Calculated properties

formula	symmetry	case	method	result
ThSiSe	I4/mmm	-	PBEsol	DOS near E_F (about ±0.2 eV) 0.168 states/eV per atom
Sn3Ge4C	P3m1	external pressure of 1.5 GPa	r2SCAN	ΔV/V_0 -2.140 %